Computed values

ThSnS3 [P21/m] / r2SCAN meta-GGA / directionally averaged hole effective mass (harmonic mean): 0.695 m0 / Hill shear modulus: 28.51 GPa / Hill Young's modulus E_H: 69.63 GPa / Poisson's ratio (Voigt–Reuss–Hill average): 0.221 / longitudinal sound speed in the polycrystalline material: 3.689 km s⁻¹
C₁₈H₄Cl₄As₄S₄ [P1̄, #2], +3% uniaxial strain parallel to [001] / rVV10 (remark: doubtful) / directionally averaged hole effective mass (harmonic mean): 2.624 m0
C₂₆H₁₈N₄Ni [Cmc2₁, #36], under 4.5 GPa / rVV10 (remark: doubtful: the cell isn't fully relaxed) / directionally averaged hole effective mass (harmonic mean): 2.338 m0
WO3 [Pbcn], -3% biaxial strain in the (001) plane / DFT (PBEsol) (remark: doubtful) / directionally averaged hole effective mass (harmonic mean): 1.988 m0
SrPdO₃ [P6₃/mmc, #194] / BEEF-vdW / directionally averaged hole effective mass (harmonic mean): 2.323 m0
C₁₀H₈Cl₂F₂N₂Pt [P1̄, #2], under 1.5 GPa / HSE06+D3(BJ) (remark: doubtful) / directionally averaged hole effective mass (harmonic mean): 6.213 m0
C₂₈H₁₂F₄N₄O₂S₂ [P1̄, #2], under 1 GPa / HSEsol (remark: doubtful) / directionally averaged hole effective mass (harmonic mean): 1.645 m0
InScZnO₄ [R3m, #160], biaxially strained by +2% in the (0001) plane / r2SCAN meta-GGA (remark: doubtful) / directionally averaged hole effective mass (harmonic mean): 2.664 m0
C₂H₄P₄ [Cc, #9] / vdW-DF3-opt1 / directionally averaged hole effective mass (harmonic mean): 1.374 m0
InAl₄As₄Sb [I4̄m2, #119], biaxially strained by +0.8% in the (001) plane / DFT (PBEsol) / directionally averaged hole effective mass (harmonic mean): 0.171 m0 / energy difference ΔE with respect to the unstrained lattice: 0.900 meV per atom / average in-plane normal stress (+ tensile, − compressive): 0.723 GPa
PtN2 [Pa-3], -0.8% biaxial strain in the (001) plane / r²SCAN+D3(BJ)+SOC (remark: doubtful) / directionally averaged hole effective mass (harmonic mean): 0.316 m0
FeNb₂S₆ [Cm, #8] / HSE06+D3 (remark: doubtful) / directionally averaged hole effective mass (harmonic mean): 1.928 m0
Li₂ZnGeTe₄ [I4̄2m, #121] / DFT (PBEsol) (remark: doubtful) / directionally averaged hole effective mass (harmonic mean): 0.269 m0
Ba₄Ca₂SnGeTe₈ [C2/m, #12], applied [001]–[010] shear of +4.5% / GLLB-SC (remark: doubtful) / directionally averaged hole effective mass (harmonic mean): 0.820 m0
N [P4₂/mnm, #136], under 1 GPa / DFT-LDA / directionally averaged hole effective mass (harmonic mean): 4.419 m0
delafossite AgAlO2 [R-3m] / r2SCAN meta-GGA (remark: doubtful) / directionally averaged hole effective mass (harmonic mean): 1.174 m0
pseudobrookite-type Al₂TiO₅, -1% uniaxial strain parallel to [001] / vdW-DF2 / directionally averaged hole effective mass (harmonic mean): 1.066 m0
Sr₃Ga₃Ge₂TaO₁₄ [P321, #150] / HSE06 hybrid DFT (remark: doubtful) / directionally averaged hole effective mass (harmonic mean): 3.106 m0
CaBi₂SiO₆ [R3, #146] / DFT (PBEsol) / directionally averaged hole effective mass (harmonic mean): 1.838 m0
Bi₂SnGeSb₂Te₈ [Pm, #6] / DFT-LDA / directionally averaged hole effective mass (harmonic mean): 0.114 m0
delafossite ScCuO2 [R-3m] / TPSS (remark: doubtful) / directionally averaged hole effective mass (harmonic mean): 0.981 m0
C₆H₃Br₃ [C2/c, #15] / DFT-LDA / directionally averaged hole effective mass (harmonic mean): 1.795 m0
SnBr₂I₂ [C2/c, #15] / r²SCAN+D3(BJ) / directionally averaged hole effective mass (harmonic mean): 2.060 m0
PbZn₃Se₃Te [Pmm2, #25] / r2SCAN meta-GGA / directionally averaged hole effective mass (harmonic mean): 0.768 m0